First-principles data

We ran DFT-PBE on AlCuCoV (space group P4mm, No. 99) and found that its total magnetic moment per atom is 0.17 μ_B/atom.

We ran DFT-PBE on SnPbSSe (space group R3m, No. 160) and found that its lattice parameter a is 4.265 Å, its length of lattice vector c is 21.00 Å, its density is 6.578 g cm⁻³, its mean NN distance is 2.957 Å and its mean bond length at the Se site for 6-fold coordination is 3.067 Å.

We ran PBE+D3(BJ) on VSnSe2S2 (space group P3m1) (2 + 2 superlattice) and found that its enthalpy of formation is -0.55 eV per atom.

We ran SCAN on ordered Hf0.5Zr0.5V2 (space group Pmma, No. 51) (superlattice, 2/2 stacking) and found that its calculated electronic band gap is 0.00 eV.

When AlLu2LaO6 (space group R3, No. 146) is calculated with HSE06@PBE, the calculated electronic band gap is 5.86 eV.

We ran DFT-PBE on ordered Hg0.5Mg0.25Zn0.25Se0.5Te0.5 (space group Pmm2, No. 25) (superlattice, 1/1 stacking) and found that its atomic volume is 31.0 Å³/atom.

We ran PBE+D3(BJ) on a two-dimensional structure of Sb2Se3 (antimony selenide) (parallel-stacked bilayer, Se on top of Sb) and found that its interlayer binding energy of the bilayer is 0.350 J/m^2.

We ran DFT (LDA) on WTaCN (space group P3m1, No. 156) (superlattice, 4/4 stacking) and found that its atomic volume is 12.5 Å³/atom.

When CsSnClIBr (space group P4/mmm) (1 + 1 superlattice) is calculated with MS2 (remark: doubtful: the gap is so narrow that the bands may be inverted), the average electron effective mass is 0.07 mₑ.

We ran DFT (LDA) on ordered GeS0.25Se0.75 (space group Pm, No. 6) and found that its hole effective mass (harmonic mean over directions) is 0.544 mₑ.

When Hf2CN (space group C2/m, No. 12) is calculated with DFT (r2SCAN), the near-Fermi-level density of states (DOS, window half-width ≈ 0.4 eV) is 0.214 states/eV per atom.

When NaLi2Si (space group I4/mmm, No. 139) is calculated with PET-MAD-S 1.6 (machine-learned potential), the enthalpy of formation is -0.12 eV per atom.

When InYN2 (space group R-3m, No. 166) is calculated with DFT-PBE, the average electron effective mass is 0.20 mₑ.

We ran DFT-PBEsol on TiWCo4 (space group F-43m) and found that its total magnetic moment per atom is 0.15 μ_B/atom.

We ran WC on GaScO3 (space group P63/mmc, No. 194) and found that its calculated electronic band gap is 2.62 eV.

When SnSi2 (space group Imma, No. 74) is calculated with DFT-PBE, the near-Fermi-level density of states (DOS, window half-width ≈ 0.4 eV) is 0.137 states/eV per atom.